Simulation summary

r2SCAN+U gives CuBa<sub>2</sub>O<sub>3</sub> in Immm a modulus of rigidity of 41 GPa and a Young's modulus (Y) of 107 GPa.
r2SCAN gives Ta3Ru in P4/mmm a modulus of rigidity of 103 GPa and a Young's modulus (Y) of 271 GPa.
r2SCAN+U gives CuLa<sub>3</sub>O<sub>6</sub> in P2/m a modulus of rigidity of 53 GPa and a Young's modulus (Y) of 141 GPa.
PBEsol gives NiHf<sub>2</sub> in I4/mcm a modulus of rigidity of 21 GPa and a Young's modulus (Y) of 61 GPa.
PBEsol gives W2Mo2Re in I4/mmm a modulus of rigidity of 141 GPa and a Young's modulus (Y) of 369 GPa.
r2SCAN+rVV10 predicts that Y<sub>6</sub>CaTe<sub>8</sub> in Fm-3m has a modulus of rigidity of 33 GPa and a Young's modulus (Y) of 84 GPa.
r2SCAN gives LaIrSiO in P4/nmm a modulus of rigidity of 55 GPa and a Young's modulus (Y) of 140 GPa.
PBEsol gives TaVCr in Cmcm a modulus of rigidity of 91 GPa and a Young's modulus (Y) of 241 GPa.